First-principles data

amorphous SiO₂-doped Al₂O₃ (13.1 mol% SiO₂) | r2SCAN+rVV10 (remark: a learned potential made the glass; this method failed its lab check; its conductivities tend to be low) | Allen–Feldman thermal conductivity κ_AF at T = 600 K: 1.93 W m⁻¹ K⁻¹